Calculations on ordered Si0.5Sn0.5 (P63/mmc) with GFN1-xTB (tight binding) yield a relative total energy (Cm phase taken as zero) of 218.9 meV per atom. With LDA, we obtain for MgZn2O3 (P-3m1) (remark: doubtful: it includes the strain energy of another functional's geometry) a relative total energy (Cm phase taken as zero) of 23.11 meV per atom. With MACE-MPA-0 (machine-learned potential), we obtain for GeC (P63/mmc) a relative total energy (Cm phase taken as zero) of 716.5 meV per atom. Calculations on ordered Ga0.5Al0.5N (P3m1) with SevenNet-0+D3(BJ) (machine-learned potential) yield a relative total energy (Cm phase taken as zero) of 4.60 meV per atom. With GFN1-xTB (tight binding), we obtain for 2H-carborundum (P63mc) a relative total energy (Cm phase taken as zero) of -643.0 meV per atom. With revPBE, we obtain for wurtzite SiGe (P63mc) (remark: doubtful: it includes the strain energy of another functional's geometry) a relative total energy (Cm phase taken as zero) of 21.45 meV per atom. With PBE+D3(BJ), we obtain for ordered InP0.5As0.5 (P-4m2) a relative total energy (Cm phase taken as zero) of 1.61 meV per atom. With SevenNet-l3i5 (machine-learned potential), we obtain for CoCu (Pm-3m) a relative total energy (Cm phase taken as zero) of 157.8 meV per atom. Calculations on ordered Mg0.5Zn0.5O (R-3m) with r2SCAN+D4 (remark: doubtful: it includes the strain energy of another functional's geometry) yield a relative total energy (Cm phase taken as zero) of -14.05 meV per atom. Calculations on YNb (R-3m) with PET-OMat-S (machine-learned potential) yield a relative total energy (Cm phase taken as zero) of 183.5 meV per atom. Calculations on ordered In0.5Al0.5N (Pna21) with LAK (remark: doubtful: it includes the strain energy of another functional's geometry) yield a relative total energy (Cm phase taken as zero) of -80.05 meV per atom. With PET-MAD-S 1.6 (machine-learned potential), we obtain for α′-Ag3In (Pm-3m) a relative total energy (Cm phase taken as zero) of -38.93 meV per atom.